CH<sub>3</sub>C(CH<sub>2</sub>)CH<sub>3</sub> on the mixed aluminum/ruthenium-terminated RuAl (110) surface was studied in rev-vdW-DF2 (remark: this method missed its lab check), where its ΔE<sub>ads</sub> (negative for stable adsorption) equals -1.28 eV and its ΔE<sub>f</sub> [CH<sub>4</sub>(g)/H<sub>2</sub>(g) reference] equals 2.01 eV.
aniline adsorbed on GaAs(100)-(2×2), ending in As-S pairs (molecular adsorption, coverage 0.78 nm⁻²) was studied in rev-vdW-DF2//r2SCAN+rVV10 (remark: not checked against measurements), where its binding energy to the surface (negative if bound) equals -0.62 eV.
Within rev-vdW-DF2, SiH3CH3 adsorbed on Si-terminated tetragonal MoSi2(112) precovered with 4.0 N(CH3)2 per nm² (1.24 nm² cell) (remark: this method missed its lab check on clean surfaces) is found to have a ΔE<sub>ads</sub> (negative for stable adsorption) of -0.29 eV and an E<sub>ads</sub> − E<sub>ads</sub>(clean surface), positive if weaker of 0.02 eV.
Within ωB97M-V//r2SCAN+rVV10, SiH<sub>2</sub>I<sub>2</sub> adsorbate on a clean AlN(10-10) substrate (molecular adsorption, coverage 1.08 nm⁻²) (remark: not checked against measurements; at best metastable, as a reacted form is lower in r2SCAN+rVV10) is found to have a binding energy to the surface (negative if bound) of -3.33 eV.
B<sub>2</sub>H<sub>6</sub> adsorbate on a clean In<sub>0.5</sub>Ga<sub>0.5</sub>As(110) substrate (molecular adsorption, coverage 0.69 nm⁻²) was studied in RPBE-D3//r2SCAN+rVV10 (remark: the same calculation in r2SCAN+rVV10 missed its lab check; the alloy is an ordered stand-in), where its binding energy to the surface (negative if bound) equals -0.24 eV.
Within r2SCAN+rVV10//rev-vdW-DF2, 1,3-cyclohexadiene adsorbed on Ru(0001) precovered with 2.9 CH<sub>2</sub>CHCH<sub>2</sub> per nm² (1.02 nm² cell, chd: 1,3-cyclohexadiene) (remark: the same calculation in rev-vdW-DF2 missed its lab check on clean surfaces) is found to have a ΔE<sub>ads</sub> (negative for stable adsorption) of -2.12 eV and an E<sub>ads</sub> − E<sub>ads</sub>(clean surface), positive if weaker of 0.77 eV.
Within r2SCAN+rVV10, OH adsorbed on hydroxylated MgO(111), with 13.1 bridging OH per nm² (molecular adsorption, coverage 1.09 nm⁻²) (remark: not checked against measurements; the gap nearly closes, so it's sensitive to the cell and method) is found to have a binding energy to the surface (negative if bound) of -0.65 eV.
acetylacetone (enol) adsorbed on fluorinated monoclinic ZrO2(001), with 7.5 bridging F per nm² (molecular adsorption, coverage 0.93 nm⁻²) was studied in HSE06-D3//r2SCAN+rVV10 (remark: not checked against measurements), where its binding energy to the surface (negative if bound) equals -1.46 eV.
Within rev-vdW-DF2//r2SCAN+rVV10, AlMe2(OiPr) adsorbed on hydroxylated monoclinic HfO2(001), with 7.6 bridging OH per nm² (coverage 0.95 per nm², intact) (remark: not checked against measurements; counts from the monomer, though the vapour can be largely dimers) is found to have a binding energy to the surface (negative if bound) of -2.39 eV.
Within rev-vdW-DF2, Si<sub>3</sub>H<sub>8</sub> on Si-terminated CoSi<sub>2</sub>(111) with 5.4 Co atoms per nm² preadsorbed (simulation cell of 1.12 nm² in the surface plane) (remark: this method missed its lab check on clean surfaces; a pose with a barely broken bond is lower; an adsorbed state may be short-lived; it may split as it lands) is found to have a ΔE<sub>ads</sub> (negative for stable adsorption) of -3.09 eV.
Within HSE06-D3//r2SCAN+rVV10, Ru(acac)3 adsorbed on hydroxylated anatase TiO2(001), with 4.7 terminal OH per nm² (molecular adsorption, coverage 0.39 nm⁻²) (remark: not checked against measurements; the gap nearly closes, so it's sensitive to the cell and method; the real surface's reconstruction is left out) is found to have a binding energy to the surface (negative if bound) of -1.57 eV.
CH3C(CH2)CH3 adsorbed on Al-terminated θ-CuAl2(001) precovered with 8.2 N per nm² (1.46 nm² cell) was studied in optB88-vdW//rev-vdW-DF2 (remark: the same calculation in rev-vdW-DF2 missed its lab check on clean surfaces; the surface itself rearranges; the layer rearranges into a higher form than its reference, and a lower one may exist; the layer has a lower arrangement that the search missed; the search may have missed a lower arrangement of the layer; may include a further rebuilding of the surface), where its ΔE<sub>ads</sub> (negative for stable adsorption) equals -1.58 eV and its E<sub>ads</sub> − E<sub>ads</sub>(clean surface), positive if weaker equals -0.54 eV.
Within HSE06-D3//r2SCAN+rVV10, SiMe3(NMe2) adsorbed on bare zinc-blende ZnS(110) (molecular adsorption, coverage 0.82 nm⁻²) (remark: the same calculation in r2SCAN+rVV10 missed its lab check) is found to have a binding energy to the surface (negative if bound) of -1.18 eV.
SiMe3(NHSiMe3) adsorbed on a free monolayer of WSe2 (molecular adsorption, coverage 0.66 nm⁻²) was studied in r2SCAN+rVV10 (remark: not checked against measurements), where its binding energy to the surface (negative if bound) equals -0.53 eV.
SiH(NMe2)3 adsorbed on bare Al(111) (molecular adsorption, coverage 0.91 nm⁻²) was studied in rev-vdW-DF2 (remark: the same calculation in r2SCAN+rVV10 missed its lab check), where its binding energy to the surface (negative if bound) equals -0.71 eV.
pyridine adsorbed on bare rutile GeO2(110) (molecular adsorption, coverage 0.93 nm⁻²) was studied in r2SCAN+rVV10 (remark: depends on the slab's thickness), where its binding energy to the surface (negative if bound) equals -1.97 eV.